Within r2SCAN with HSE06 band edges, a film of Nb₃In on SiGe (001) (remark: this method failed its lab check) is found to have a barrier height ΦBn of 0.48 eV and a barrier height ΦBp of 0.55 eV.
Within r2SCAN+rVV10 with HSE06 band edges, Pm-3n V3Si(100) on F-43m SiC(100) (remark: this method failed a lab check: a barrier's change between two metals on one substrate) is found to have a barrier height ΦBn of 0.16 eV and a barrier height ΦBp of 2.07 eV.
Cmc21 MoP2(111) on Fm-3m HfO2(110) was studied in r2SCAN+rVV10 with HSE06 band edges (remark: this method failed a lab check: a barrier's change between two metals on one substrate), where its barrier height ΦBn equals 2.00 eV and its barrier height ΦBp equals 3.43 eV.
Within r2SCAN with hybrid band edges, the a-Zr₀.₇Al₀.₃O₁.₁₃N₀.₄₈/4H-SiC interface (remark: a learned potential made the glass; this method failed a lab check: barrier for electrons) is found to have a CBM of Zr₀.₇Al₀.₃O₁.₁₃N₀.₄₈ relative to 4H-SiC of -0.128 eV.
a film of NbGa₃ on InGaAs₂ (001) was studied in r2SCAN with HSE06 band edges (remark: this method failed its lab check), where its barrier height ΦBn equals 0.00 eV and its barrier height ΦBp equals 0.52 eV.
Pm-3n V3Si(100) on Ibam Ba2ZnBi2(010) was studied in r2SCAN+rVV10 with HSE06 band edges (remark: this method failed a lab check: a barrier's change between two metals on one substrate), where its barrier height ΦBn equals 0.12 eV and its barrier height ΦBp equals -0.09 eV.
Within r2SCAN+rVV10 with HSE06 band edges, HfTe₅ (010)/Mg₂Si (111) (remark: this method failed a lab check: a barrier's change between two metals on one substrate) is found to have a barrier height ΦBn of 0.53 eV and a barrier height ΦBp of 0.01 eV.
the NiSi₂ (110)/1L arsenene junction was studied in r2SCAN+rVV10 with HSE06 band edges (remark: this method failed a lab check: a barrier's change between two contacts, against spectra), where its barrier height ΦBn equals 0.675 eV and its barrier height ΦBp equals 1.43 eV.
the PtTe/1L InSe junction was studied in r2SCAN+rVV10 with HSE06 band edges (remark: this method failed a lab check: a barrier's change between two contacts, against spectra), where its barrier height ΦBn equals 0.684 eV and its barrier height ΦBp equals 1.728 eV.
Within r2SCAN with HSE06 band edges, YRh5 on AlGaN2(10-10) (remark: this method failed its lab check) is found to have a barrier height ΦBn of 1.94 eV and a barrier height ΦBp of 2.24 eV.
Within r2SCAN with HSE06 band edges, a film of RuO₂ on SiGe (110) (remark: this method failed its lab check) is found to have a barrier height ΦBn of 0.91 eV and a barrier height ΦBp of 0.12 eV.
Within r2SCAN with HSE06 band edges, a film of PtAl₂ on GaAs (001) (remark: this method failed its lab check) is found to have a barrier height ΦBn of 0.86 eV and a barrier height ΦBp of 0.37 eV.
LaZn5 on Ge(111) was studied in r2SCAN with HSE06 band edges (remark: this method failed its lab check), where its barrier height ΦBn equals 0.43 eV and its barrier height ΦBp equals 0.22 eV.
Within r2SCAN with HSE06 band edges, a film of YGa₆ on GaN (0001) (remark: this method failed its lab check) is found to have a barrier height ΦBn of 0.80 eV and a barrier height ΦBp of 2.35 eV.
the Ti (101̄1)/1L ZrSe₂ junction was studied in r2SCAN+rVV10 with HSE06 band edges (remark: the sheet didn't stay whole; this method failed a lab check: a barrier's change between two contacts, against spectra), where its barrier height ΦBn equals 0.374 eV and its barrier height ΦBp equals 0.668 eV.
Within r2SCAN with HSE06 band edges, a film of Zr₂Ni on ZnO (0001) (remark: this method failed its lab check) is found to have a barrier height ΦBn of 0.16 eV and a barrier height ΦBp of 2.34 eV.